r²SCAN+rVV10 with HSE06 band edges predicts that P-4m2 AlInP2(100) [zincblende (110)] on I4/mmm Ba2ZrO4(001) has a valence offset (film less substrate) of 1.36 eV and a conduction offset (film less substrate) of -1.06 eV.
r²SCAN+rVV10 with HSE06 band edges gives the Ba2ZrO4 (001)/InAs (110) heterojunction a valence offset (film less substrate) of -2.14 eV and a conduction offset (film less substrate) of 2.18 eV.
r²SCAN+rVV10 with HSE06 band edges predicts that the CsCl (110)/tetragonal GeO2 (110) heterojunction has a valence offset (film less substrate) of 0.620 eV and a conduction offset (film less substrate) of 3.46 eV.
r²SCAN+rVV10 with HSE06 band edges predicts that the CaCl2 (100)/CuInSe2 (101) heterojunction has a valence offset (film less substrate) of -2.91 eV and a conduction offset (film less substrate) of 3.40 eV.
r²SCAN+rVV10 with HSE06 band edges gives F-43m ZnS(110) on C2/c Y2SiO5(20-1) a valence offset (film less substrate) of 1.77 eV and a conduction offset (film less substrate) of -1.39 eV.
r²SCAN+rVV10 with HSE06 band edges gives the KPrO2 (0001)/CsS (011) heterojunction (remark: 4f levels left out) a valence offset (film less substrate) of -0.473 eV and a conduction offset (film less substrate) of 1.85 eV.
r²SCAN+rVV10 with HSE06 band edges gives the SnS (100)/LiZnP (110) heterojunction a valence offset (film less substrate) of -0.214 eV and a conduction offset (film less substrate) of -0.837 eV.
r²SCAN+rVV10 with HSE06 band edges gives the AlAs (111)B/rhombohedral Al2O3 (0001) heterojunction, coincidence cell 2 a valence offset (film less substrate) of 2.94 eV and a conduction offset (film less substrate) of -3.28 eV.
r²SCAN+rVV10 with HSE06 band edges predicts that the InGaSb2 (100) [zincblende (110)]/GeS (001) heterojunction has a valence offset (film less substrate) of 0.648 eV and a conduction offset (film less substrate) of -0.928 eV.
r²SCAN+rVV10 with HSE06 band edges gives the Sr4P2O (001)/WSe2 (0001) heterojunction a valence offset (film less substrate) of 0.617 eV and a conduction offset (film less substrate) of 1.11 eV.
r²SCAN+rVV10 with HSE06 band edges predicts that I4/mmm Sr4As2O(001) on Fm-3m RbBr(100) has a valence offset (film less substrate) of 3.38 eV and a conduction offset (film less substrate) of -0.236 eV.
r²SCAN+rVV10 with HSE06 band edges predicts that the Tl2O (0001)/SrO (100) heterojunction has a valence offset (film less substrate) of 0.186 eV and a conduction offset (film less substrate) of -3.63 eV.
r²SCAN+rVV10 with HSE06 band edges gives the Sb2Te2Se (0001)/MoSe2 (0001) heterojunction a valence offset (film less substrate) of 0.478 eV and a conduction offset (film less substrate) of -0.716 eV.
r²SCAN+rVV10 with HSE06 band edges predicts that the Bi2Te2S (0001)/monoclinic BiVO4 (010) heterojunction has a valence offset (film less substrate) of 2.25 eV and a conduction offset (film less substrate) of -0.660 eV.
r²SCAN+rVV10 with HSE06 band edges predicts that F-43m BAs(111)B on P63/mmc K3P(0001), fit 3 has a valence offset (film less substrate) of 0.467 eV and a conduction offset (film less substrate) of 1.35 eV.
r²SCAN+rVV10 with HSE06 band edges gives the Ge (110)/CrSBr (001) heterojunction a valence offset (film less substrate) of 1.51 eV and a conduction offset (film less substrate) of 0.451 eV.